DFT results

hexagonal close-packed aluminum, neutral interstitial H atom, 36-atom cell by WC => density of states within about 0.4 eV of the Fermi level 0.404 states/eV per atom